Compound	Space group	Case	Functional	Remark	Spin-up minus spin-down p occupation in the atom's PAW sphere [electrons]
α-Al₂O₃	R-3c	Mn dopant on an Al site, charge 0, spin 2, about C1 symmetry, nucleus: O with 3 Al at 1.83 to 1.94 Å and 1 Mn at 1.96 Å, 1.96 Å from the atom with the most spin	HSE06 hybrid DFT	-	0.037
monoclinic HfO2	P21/c	S on O's site next to Si on Hf's site, charge -1, spin 1/2, on the O site with 4 Hf at a mean 2.20 Å, about C1 symmetry, nucleus: O with 3 Hf at 2.04 to 2.18 Å, 4.84 Å from the atom with the most spin	HSE06 hybrid DFT	this charge is never the stable one	0.011
m-ZrO₂	-	Ni dopant on a Zr site, charge -1, spin 1/2, about C1 symmetry, nucleus: O with 3 Zr at 2.10 to 2.21 Å and 1 Ni at 2.17 Å, 2.17 Å from the atom with the most spin	HSE06 hybrid DFT	-	0.046
hafnon (HfSiO₄)	-	Fe dopant on a Hf site, charge +1, spin 7/2, about C1 symmetry, nucleus: O with 1 Si at 1.69 Å and 1 Fe at 2.12 Å, 2.12 Å from the atom with the most spin	HSE06 hybrid DFT	-	0.596